compound, case, method, remark, result
amorphous In-Ga-Zn oxide (In:Ga:Zn = 2:1:3), "O atom (bonded to 1 In, 1 Ga and 2 Zn; 2.88 Å from the defect) at an O vacancy (charge 0; the missing O was bonded to 1 In, 1 Ga and 1 Zn; nearest metals Ga at 1.7 Å, Zn at 1.7 Å, In at 2.2 Å, In at 3.0 Å and Zn at 3.3 Å)", LAK on r2SCAN geometries, such values missed their lab check; a learned potential made the glass, C_Q(¹⁷O) -1.27 MHz
amorphous Ga-Zn-O with Ga:Zn = 1:2, "O atom (bonded to 4 Zn at 1.89 to 2.10 Å), melt-quench model no. 6, without defects", r2SCAN with semicore states, such values missed their lab check; a learned potential made the glass, C_Q(¹⁷O) 2.86 MHz
amorphous In-Zn-O with In:Zn = 1:1, "O atom (bonded to 3 In and 1 Zn at 2.09 to 2.21 Å), melt-quench model no. 7, without defects", LAK on r2SCAN geometries, such values missed their lab check; a learned potential made the glass, C_Q(¹⁷O) -2.63 MHz
amorphous In-Zn-O with In:Zn = 2:1, "O atom (bonded to 4 In; 2.90 Å from the defect) at an O vacancy holding one H (charge +1; as H on metal; the missing O was bonded to 3 In; nearest metals In at 2.0 Å, In at 2.3 Å, In at 3.4 Å, In at 3.6 Å and In at 3.8 Å)", r2SCAN, such values missed their lab check; a learned potential made the glass, C_Q(¹⁷O) 2.95 MHz; η (EFG) 0.68
amorphous In-Ga oxide (In:Ga = 1:1), "O atom (bonded to 2 In and 1 Ga; 3.20 Å from the defect) at interstitial H (charge +1; as a hydroxyl; nearest metals In at 2.6 Å, In at 2.6 Å, In at 3.0 Å, In at 3.4 Å and In at 3.4 Å)", HSE06 on r2SCAN geometries, such values missed their lab check; a learned potential made the glass, C_Q(¹⁷O) 5.78 MHz
"In-Ga-Zn oxide (amorphous, 3:2:1 metal atomic ratio)", "O atom (bonded to 1 Ga and 3 Zn; 3.93 Å from the defect) at interstitial H (charge -1; as H on metal; nearest metals Zn at 1.7 Å, Zn at 1.8 Å, Ga at 3.1 Å, Zn at 3.1 Å and Ga at 3.2 Å)", r2SCAN, such values missed their lab check; a learned potential made the glass; usually not the lowest form at this charge, C_Q(¹⁷O) -2.14 MHz; η (EFG) 0.61
amorphous In-Ga oxide (In:Ga = 2:1), "O atom (bonded to 2 In and 1 Ga at 1.84 to 2.13 Å), defect-free, quenched sample 8", LAK on r2SCAN geometries, such values missed their lab check; a learned potential made the glass, C_Q(¹⁷O) 5.76 MHz
"In-Ga-Zn oxide (amorphous, 10:1:1 metal atomic ratio)", "O atom (bonded to 3 In at 2.06 to 2.15 Å), melt-quench model no. 5, without defects", LAK on r2SCAN geometries, such values missed their lab check; a learned potential made the glass, C_Q(¹⁷O) 4.99 MHz
amorphous In-Ga oxide (In:Ga = 1:2), "O atom (bonded to 2 In and 1 Ga; 3.81 Å from the defect) at an O vacancy holding one H (charge -1; as H on metal; the missing O was bonded to 2 Ga; nearest metals Ga at 1.4 Å, Ga at 1.7 Å, Ga at 2.6 Å, In at 2.9 Å and In at 3.5 Å)", r2SCAN, "such values missed their lab check; a learned potential made the glass; metals trap two of the electrons, and in HSE06 such forms are almost never as stable as charge +1", C_Q(¹⁷O) 5.27 MHz; η (EFG) 0.06
amorphous Ga-Zn-O with Ga:Zn = 2:1, "O atom (bonded to 2 Ga and 1 Zn; 2.77 Å from the defect) (the lower in coupling of 2 such) at interstitial H (charge -1; as H on metal; nearest metals Ga at 1.6 Å, Ga at 2.7 Å, Zn at 3.0 Å, Zn at 3.0 Å and Ga at 3.1 Å)", HSE06 on r2SCAN geometries, such values missed their lab check; a learned potential made the glass; usually not the lowest form at this charge, C_Q(¹⁷O) 5.55 MHz
amorphous In-Zn-O with In:Zn = 5:1, "O atom (bonded to 4 In; 3.56 Å from the defect) at an O vacancy holding one H (charge +1; as H on metal; the missing O was bonded to 3 In and 1 Zn; nearest metals In at 1.8 Å, In at 2.0 Å, Zn at 2.2 Å, In at 2.4 Å and In at 3.4 Å)", HSE06 on r2SCAN geometries, such values missed their lab check; a learned potential made the glass; includes a lasting rearrangement of the glass, C_Q(¹⁷O) -1.27 MHz
amorphous Ga-Zn oxide (Ga:Zn = 5:1), "O atom (bonded to 1 Ga and 2 Zn; 3.92 Å from the defect) at an O vacancy (charge +2; the missing O was bonded to 2 Ga and 1 Zn; nearest metals Ga at 2.0 Å, Ga at 2.1 Å, Zn at 2.5 Å, Ga at 3.6 Å and Zn at 3.7 Å)", HSE06 on r2SCAN geometries, such values missed their lab check; a learned potential made the glass, C_Q(¹⁷O) 4.82 MHz
"In-Ga-Zn oxide (amorphous, 2:1:1 metal atomic ratio)", "O atom (bonded to 1 In, 1 Ga and 2 Zn; 2.81 Å from the defect) at an O vacancy with one H 3.1 Å away (charge -1; as H on metal; the missing O was bonded to 1 Ga and 2 Zn; the metals nearest to the vacant site are Zn at 1.6 Å, Ga at 1.6 Å, Zn at 2.2 Å, Zn at 2.6 Å and In at 3.3 Å)", HSE06 on r2SCAN geometries, "such values missed their lab check; a learned potential made the glass; the structure isn't a minimum in HSE06; it may ionize in a larger cell; metals trap two of the electrons, and in HSE06 such forms are almost never as stable as charge +1", C_Q(¹⁷O) 4.00 MHz
"In-Ga-Zn oxide (amorphous, 2:1:2 metal atomic ratio)", "O atom (bonded to 2 Ga and 2 Zn; 3.10 Å from the defect) at an O vacancy (charge 0; the missing O was bonded to 2 In and 1 Zn; nearest metals In at 1.7 Å, In at 1.9 Å, Zn at 2.0 Å, Zn at 2.9 Å and Ga at 3.6 Å)", HSE06 on r2SCAN geometries, such values missed their lab check; a learned potential made the glass, C_Q(¹⁷O) -2.27 MHz
amorphous In-Zn-O with In:Zn = 1:5, "O atom (bonded to 1 In and 3 Zn at 1.89 to 2.19 Å), melt-quench model no. 6, without defects", r2SCAN with semicore states, such values missed their lab check; a learned potential made the glass, C_Q(¹⁷O) 2.32 MHz
amorphous In-Ga-Zn oxide (In:Ga:Zn = 3:1:1), "O atom (bonded to 2 In, 1 Ga and 1 Zn; 3.85 Å from the defect) at interstitial H (charge +1; as a hydroxyl; nearest metals Zn at 2.3 Å, In at 2.6 Å, In at 2.6 Å, In at 2.6 Å and In at 3.0 Å)", r2SCAN, such values missed their lab check; a learned potential made the glass; the structure isn't a minimum in HSE06; includes a lasting rearrangement of the glass, C_Q(¹⁷O) 3.94 MHz; η (EFG) 0.20
amorphous In-Zn-O with In:Zn = 1:3, "O atom (bonded to 1 In and 3 Zn; 3.03 Å from the defect) at an O vacancy holding one H (charge -1; as H on metal; the missing O was bonded to 1 In and 3 Zn; nearest metals Zn at 1.5 Å, Zn at 1.9 Å, In at 2.2 Å, Zn at 2.7 Å and Zn at 2.9 Å)", r2SCAN, "such values missed their lab check; a learned potential made the glass; it may ionize in a larger cell; metals trap two of the electrons, and in HSE06 such forms are almost never as stable as charge +1; the sign means little, as η is near 1", C_Q(¹⁷O) -2.90 MHz; η (EFG) 0.91
"In-Ga-Zn oxide (amorphous, 5:1:3 metal atomic ratio)", "O atom (bonded to 1 In, 1 Ga and 1 Zn; to 2 In, 1 Ga and 1 Zn without the defect; 2.79 Å from the defect) at interstitial H (charge +1; as a hydroxyl; nearest metals Ga at 2.3 Å, In at 2.5 Å, Ga at 2.8 Å, In at 2.9 Å and Zn at 3.0 Å)", LAK on r2SCAN geometries, such values missed their lab check; a learned potential made the glass; includes a lasting rearrangement of the glass, C_Q(¹⁷O) 4.28 MHz
amorphous In-Ga-Zn oxide (In:Ga:Zn = 1:4:1), "O atom (bonded to 1 In and 2 Ga; 3.38 Å from the defect) at an O vacancy (charge 0; the missing O was bonded to 2 Ga and 1 Zn; nearest metals Ga at 1.5 Å, Ga at 1.6 Å, Zn at 2.7 Å, Ga at 3.0 Å and Ga at 3.5 Å)", HSE06 on r2SCAN geometries, such values missed their lab check; a learned potential made the glass, C_Q(¹⁷O) 5.64 MHz
amorphous Ga-Zn-O with Ga:Zn = 1:1, "O atom (bonded to 1 Ga and 2 Zn; 3.28 Å from the defect) at an O vacancy holding one H (charge +1; as H on metal; the missing O was bonded to 1 Ga and 3 Zn; nearest metals Zn at 1.7 Å, Zn at 2.0 Å, Ga at 2.1 Å, Zn at 2.9 Å and Ga at 3.4 Å)", HSE06 on r2SCAN geometries, such values missed their lab check; a learned potential made the glass, C_Q(¹⁷O) 4.63 MHz
amorphous In-Ga-O with In:Ga = 1:5, "O atom (bonded to 3 Ga; 2.94 Å from the defect) at an O vacancy (charge +2; the missing O was bonded to 2 Ga; nearest metals Ga at 2.7 Å, Ga at 2.7 Å, Ga at 2.9 Å, Ga at 2.9 Å and Ga at 3.4 Å)", r2SCAN, such values missed their lab check; a learned potential made the glass; includes a lasting rearrangement of the glass, C_Q(¹⁷O) 5.69 MHz; η (EFG) 0.59
amorphous In-Ga-O with In:Ga = 3:1, "O atom (bonded to 2 In and 1 Ga at 1.82 to 2.14 Å), melt-quench model no. 5, without defects", LAK on r2SCAN geometries, such values missed their lab check; a learned potential made the glass, C_Q(¹⁷O) 3.58 MHz
amorphous In-Ga-Zn oxide (In:Ga:Zn = 4:1:1), "O atom (bonded to 2 In and 1 Zn at 1.96 to 2.05 Å), defect-free, quenched sample 5", LAK on r2SCAN geometries, such values missed their lab check; a learned potential made the glass, C_Q(¹⁷O) 4.43 MHz
"In-Ga-Zn oxide (amorphous, 1:3:6 metal atomic ratio)", "O atom (bonded to 1 In and 3 Zn; 3.27 Å from the defect) at an O vacancy with one H 4.0 Å away (charge -1; as H on metal; the missing O was bonded to 2 Ga and 2 Zn; the metals nearest to the vacant site are Ga at 1.3 Å, Zn at 1.8 Å, Zn at 2.0 Å, Zn at 3.1 Å and Ga at 3.6 Å)", LAK on r2SCAN geometries, "such values missed their lab check; a learned potential made the glass; metals trap two of the electrons, and in HSE06 such forms are almost never as stable as charge +1; includes a lasting rearrangement of the glass", C_Q(¹⁷O) -1.90 MHz